First-principles data

At the r2SCAN+rVV10 level, NaCa(BF₄)₃ (P312, no. 149) shows a magnetization M of 0.0 μ_B/atom.

According to r2SCAN, Pt₄Cu₃In (Im-3m, no. 229) has a magnetization M of 0.0 μ_B/atom.

At the r2SCAN+D3 level, BiIBr2 (C2/m) shows a magnetization M of 0.0 μ_B/atom.

At the r2SCAN level, Pr₂ScRhO₆ (P2₁/c, no. 14) (remark: 4f moments left out) shows a magnetization M of 0.0 μ_B/atom.

At the r2SCAN+rVV10 level, Na₄In₂H (Cmmm, no. 65) shows a magnetization M of 0.0 μ_B/atom.

According to r2SCAN, Ba₂H₃Cl (P-3m1, no. 164) has a magnetization M of 0.0 μ_B/atom.

According to r2SCAN+rVV10, KNa₄Cl₅ (R-3m, no. 166) has a magnetization M of 0.0 μ_B/atom.

At the r2SCAN+rVV10 level, Zr₂BTe (P6₃/mmc, no. 194) shows a magnetization M of 0.0 μ_B/atom.

At the r2SCAN+rVV10 level, Hg₅Re₂O₁₀ (P2₁/c, no. 14) shows a magnetization M of 0.0 μ_B/atom.

At the r2SCAN level, SrOs₂P₂ (I4/mmm, no. 139) shows a magnetization M of 0.0 μ_B/atom.

At the r2SCAN+rVV10 level, CaLa₂GeI₄ (P-3m1, no. 164) shows a magnetization M of 0.0 μ_B/atom.

According to r2SCAN, KMoO₂N (Cm, no. 8) has a magnetization M of 0.0 μ_B/atom.

At the r2SCAN+rVV10 level, Cr3Si-type Mo₃Be shows a magnetization M of 0.0 μ_B/atom.

According to r2SCAN+rVV10, antiperovskite Sc₃SnC has a magnetization M of 0.0 μ_B/atom.

According to r2SCAN+rVV10, Na₂Ti₃S₆ (R-3, no. 148) (remark: the magnetic order is undecided) has a magnetization M of 0.2 μ_B/atom.

According to r2SCAN+rVV10, Cs3PdClF4 (P2/m) has a magnetization M of 0.0 μ_B/atom.

At the r2SCAN level, Nb₃AsTe₃ (P6₃/m, no. 176) shows a magnetization M of 0.0 μ_B/atom.

At the r2SCAN level, CaH (Fm-3m) shows a magnetization M of 0.0 μ_B/atom.

According to r2SCAN, Ti₂ZnN (P6₃/mmc, no. 194) has a magnetization M of 0.0 μ_B/atom.

At the PBEsol level, LaCo₂NiB₂ (Cmmm, no. 65) shows a magnetization M of 0.0 μ_B/atom.

According to r2SCAN+rVV10, Ba₃Ta₂S₈ (P2/m, no. 10) has a magnetization M of 0.0 μ_B/atom.

At the HSE06 level, NaCaScF₆ (P3, no. 143) shows a magnetization M of 0.0 μ_B/atom.

According to r2SCAN, tysonite LaF₃ (P-3c1, no. 165) has a magnetization M of 0.0 μ_B/atom.

According to r2SCAN+rVV10, CsHgP (Cmcm, no. 63) has a magnetization M of 0.0 μ_B/atom.

According to r2SCAN, pyrite-type SiAs₂ has a magnetization M of 0.0 μ_B/atom.

At the r2SCAN level, Pb₂InSe₂Br (Imm2, no. 44) shows a magnetization M of 0.0 μ_B/atom.

According to r2SCAN+rVV10, Cs₄BaI₆ (P4/mmm, no. 123) has a magnetization M of 0.0 μ_B/atom.

According to r2SCAN, NaMnP (P4/nmm, no. 129) has a magnetization M of 0.0 μ_B/atom.

At the r2SCAN level, ScGa₃O₆ (R3, no. 146) shows a magnetization M of 0.0 μ_B/atom.

At the HSE06 level, LuTiNbO₆ (Cm, no. 8) shows a magnetization M of 0.0 μ_B/atom.

At the r2SCANh level, Ca₃AsCl₃ (Pm-3m, no. 221) shows a magnetization M of 0.0 μ_B/atom.

According to r2SCAN+rVV10, SiCH₂Br₂ (C222₁, no. 20) has a magnetization M of 0.0 μ_B/atom.